DFT results

## reduced-density amorphous InGaZnO4 (ρ = 5.53 g cm⁻³), In atom (bonded to 5 O and 1 H; to 5 O without the defect; 2.11 Å from the defect) at an O vacancy holding two H (charge 0; as two H on metals; the missing O was bonded to 3 In and 1 Ga; nearest metals Ga at 1.9 Å, In at 2.3 Å, In at 2.4 Å, In at 2.8 Å and In at 3.6 Å)
HSE06 on r2SCAN geometries results
remark: such values missed their lab check, which had only other elements; a learned potential made the glass; includes a lasting rearrangement of the glass
¹¹⁵In NMR quadrupolar coupling parameter C_Q: 286 MHz

## Si(OEt)4 adsorbed on amorphous SiO2 with 4.1 OH per nm², coverage 0.69 × 10¹⁴ cm⁻², molecular state
r2SCAN+rVV10 results
remark: one small patch, and a learned potential made the glass; the surface is metastable, as it has a lower form
min. d(H···O), H-bond with surface O-H as the donor: 1.62 angstrom
largest change in carbon-oxygen bond length on adsorption: 0.021 angstrom
largest change in silicon-oxygen bond length on adsorption: 0.014 angstrom

## ligand substitution in water ([Au(H2O)2]⁺ + C3H4N2 ⇄ [Au(C3H4N2)(H2O)]⁺ + H2O), ligand, in any protonation state: pyrazole
DLPNO-CCSD(T)/CBS//B3LYP-D4 plus ωB97M-V/SMD solvation with no outer waters results
remark: the same calculation in ωB97M-V/SMD missed its lab check; the method's mean absolute error on like measurements is 9.5 log units
binding constant expressed as log10 K at 25 °C: 12.2

## amorphous SiO2 (OH/Si = 1/6, modeled as Si36O75H6), reaction Si-OH + NH3 → Si-NH2 + H2O of one molecule with one Si-OH bond, at one 1.61 Å bond picked for a low transition state, with the attacked Si bonded to 4 O, and the leaving O to 1 H and 1 Si at an angle of 125° to the bond, with the molecule beside it, before it reacts
r2SCAN+rVV10 results
remark: the glass is a bond-switching model; other bonds change too
separation between the Si under attack and the departing O: 1.62 angstrom
Si(attacked)–N(molecule) distance: 4.47 angstrom
interatomic distance between the reacting molecule's N and the migrating H: 1.02 angstrom
distance between the leaving-group oxygen and the transferring hydrogen: 4.04 angstrom

## substitutional nitrogen impurity (N_O) in amorphous Ga2O3, charge +1, as N bonded to an O, with O bonded to Ga at 1.88 Å, Ga at 2.09 Å, and N bonded to Ga at 1.92 Å, Ga at 1.92 Å, Ga at 1.98 Å
r²SCAN results
remark: a learned potential made the glass
r(O–N): 1.505 angstrom
ω_max of the defect (harmonic, host fixed): 826 cm⁻¹
Bader charge q_Bader of that O: -0.88 e
Bader charge q_Bader of that N: -0.93 e

## a-Si3N4 with 4.3 NH2/nm² and 4.3 NH/nm², RuO4 adsorbed on a full inhibitor layer of 1,2,4-triazole (bound by triazole + NH2* → C2H2N3* + NH3; 3.4 per nm²), less one molecule per cell,, surface cell area 1.16 nm²
optB88-vdW//r2SCAN+rVV10 results
remark: not checked against measurements; one patch of a glass that a learned potential made; the slab has a lower form
molecular adsorption energy (negative if bound): -0.71 eV

## Mg and Hf co-doped wurtzite Al0.67Sc0.33N (4.17% and 4.17% of cation sites, respectively), zero external stress, random alloy modelled by one Al28Sc16Hf2Mg2N48 SQS
r2SCAN+rVV10 results
mass density ρ: 3.755 g cm⁻³
effective IR-active phonon frequency for E ⊥ c: 604 cm⁻¹
effective polar-mode frequency along the c-axis: 475 cm⁻¹

## reaction Cu(acac)2* → Cu(CH3C(O)CHC(CH2)O)(acac)* + H* on Al-terminated θ-CuAl2(001) precovered with 15.9 Al per nm², 1.83 nm² cell, acac: acetylacetonate
r2SCAN+rVV10//rev-vdW-DF2 results
remark: the same calculation in rev-vdW-DF2 missed its lab check on clean surfaces' barriers; a bond is so stretched that an adsorbate may be little more than its pieces; an adsorbed state may be short-lived; it may split as it lands
activation energy from the adsorbed reactant: 1.28 eV